CaPd2P2 (Fmmm) by LDA => volume per atom 15.9 A^3/atom